First-principles data

TlI, sheet, +1.5% biaxial strain in its plane by SCAN → electron affinity 2.50 eV
BiSb3Se2Te4, 2D slab, +1.6% uniaxial strain in its plane, at right angles to a shortest lattice vector, other dimensions held by GGA-PBEsol → electron affinity 4.54 eV
WMoTe4, 2D slab, +0.5% biaxial strain in its plane by RPBE → electron affinity 3.57 eV
Zr4S5Se3, 2D slab, +1.6% biaxial strain in its plane by GGA-PBEsol → electron affinity 5.24 eV
InSb3Se3Te3, 2D slab by GGA-PBEsol (remark: doubtful) → electron affinity 4.85 eV
BiSb3S6, sheet, +2% uniaxial strain in its plane, at right angles to a shortest lattice vector by GGA-PBE (remark: doubtful) → electron affinity 3.84 eV
chromium diiodide, 2D slab by revPBE → electron affinity 4.25 eV
Ga2SeS, 2D slab by GGA-PBEsol (remark: doubtful) → electron affinity 3.94 eV
Al5Ga3Te4Se4, 2D slab by GGA-PBEsol (remark: doubtful) → electron affinity 3.93 eV
Pt2SSe3, 2D slab by HSE (remark: doubtful) → electron affinity 4.06 eV
MoSeTe, 2D slab, +1.2% biaxial strain in its plane by r²SCAN (remark: doubtful) → electron affinity 4.56 eV
Bi2Te2Se, 2D slab by r²SCAN → electron affinity 4.55 eV